Simulation summary

Calculations on Ba3ScSb3 (space group P21/c) with r2SCAN+rVV10 yield an average volume per atom of 40.6 Å3/atom.

With DFT (r2SCAN), we obtain for BIr8Si4Y8 (space group P-1) (without spin polarization) an average volume per atom of 19.8 Å3/atom.

Calculations on Hg27S26Se (space group F-43m) with HSEsol yield an average volume per atom of 25.1 Å3/atom.

With DFT (r2SCAN), we obtain for CdAlBiTe (space group R3m) an average volume per atom of 33.6 Å3/atom.